Computed values

amorphous InGaZnO4 of low density (5.53 g/cm³), O atom (bonded to 4 Zn at 1.87 to 2.02 Å), defect-free, quenched sample 5
functional: LAK on r²SCAN geometries
remark: such values missed their lab check; a learned potential made the glass
quadrupole coupling C_Q of ¹⁷O: 2.06 MHz